DFT results

Compound & Symmetry & System & Functional & Remark & Result \\
\hline
LuNb2O8Sc & #119 & - & DFT-r2SCAN & - & hole mass (harmonic mean over directions) 1.433 m_e \\
ordered CaMgAu2Al0.5Ga0.5 & #21 & -4.5% biaxial strain in the (010) plane & DFT-HSE06 & - & volume 20 Å³/atom \\
Au2In3Sb & R3m & - & PET-OMAD-S (machine-learned potential) & - & shear modulus (Hill average) 7.23 GPa; Young's modulus (Hill average) 20.98 GPa; elastic constant C11 82.12 GPa; elastic constant C12 68.57 GPa; elastic constant C13 64.28 GPa; elastic constant C33 79.79 GPa \\
RhSn2 & Fm-3m & +1% biaxial strain in the (001) plane & DFT-PBEsol & - & lowest optical phonon at the zone centre (negative if imaginary) 136.7 cm⁻¹ \\
As2CdCuP2Sr4 & #6 & - & DFT-r2SCAN & - & density of states within about 0.2 eV of the Fermi level 0.383 states/eV per atom \\
Cd3Ga3S2Sb3Se & #8 & - & DFT-PBEsol & doubtful: it relaxed to a cell whose proportions differ from the given one's by over 8% & formation energy -0.4 eV/atom \\
ordered In0.5Al0.25Ga0.25Se & #1 & - & sX-LDA & - & calculated band gap 0.5 eV \\
ordered Y3MgAl0.5In1.5 & #107 & - & DFT-PBEsol & - & formation energy -0.4 eV/atom \\
Al2GaN3 & #156 & at 4.5 GPa & DFT-r2SCAN & - & volume 11 Å³/atom \\
MoPt2 & #71 & - & vdW-DF-cx & without LO-TO splitting & highest zone-center phonon frequency 188 cm-1 \\
N2Sc3 & #166 & - & DFT-HSE06 & - & lowest optical phonon at the zone centre (negative if imaginary) 132.8 cm⁻¹ \\
SrMo2Si2C & P4/mmm & - & DFT-HSE06 & - & lowest optical phonon at the zone centre (negative if imaginary) 140.8 cm⁻¹ \\
ordered AlP0.4As0.4Sb0.2 & #44 & at 4 GPa & M06-2X & - & calculated smallest direct gap 3.718 eV \\
BGaNbTa & #8 & - & DFT-PBEsol & - & volume 15 Å³/atom \\
BiLaNa2Te4 & #10 & - & MS2 & - & hole mass (harmonic mean over directions) 0.380 m_e \\
Cu3In2Mg & #164 & - & DFT-PBEsol & - & volume 16 Å³/atom \\